Simulation summary

[LAK on r2SCAN geometries] amorphous InGaZnO4, O atom (bonded to 2 In and 2 Zn; 2.95 Å from the defect) at interstitial H (charge +1; as a hydroxyl; nearest metals Ga at 2.4 Å, Zn at 2.5 Å, Zn at 2.7 Å, Zn at 2.8 Å and Ga at 3.0 Å) (remark: such values missed their lab check; a learned potential made the glass): quadrupole coupling C_Q of ¹⁷O = 3.04 MHz
[transition-state theory on optB88-vdW//r2SCAN+rVV10] clean ruthenium (0001) surface, reaction [C2H5O]* + Hf(OtBu)4 → OtBu* + [C2H5O]Hf(OtBu)3 (Hf(OtBu)4 = tetrakis(tert-butoxo)hafnium) at a full inhibitor layer of ethanol (bound by EtOH → C2H5O* + ½ H2; 5.7 per nm²), surface cell area 1.57 nm², p = 10 Pa (remark: not checked against measurements; from a constrained structure, not a true saddle; with estimated vibrations): log10 of the rate constant of the reaction from the adsorbed state in s⁻¹ (250 °C) = -24.1
[ωB97M-V//ωB97X-D3(BJ)] reactant-side complex (gas-phase protolysis, HfCl4 + HCOOH → Hf(HCOO)Cl3 + HCl), total electron spin 0 (remark: not checked against measurements): enthalpy at 298 K relative to the separated reactants = -77.6 kJ/mol
[r2SCAN] cubic AlNi (Pm-3m), unsupported (110) film with a thickness of 0.61 nm, made, 3-monolayer film, J ∥ [1-10], 300 K (remark: not checked against measurements): ballistic conductance per width = 6.67 G₀/nm, ballistic conductance per cross-sectional area = 0.852 ×10¹⁵ S/m², ratio to the bulk's ballistic conductance per area = 0.828, ratio to the bulk's conductivity (at the same constant relaxation time) = 0.798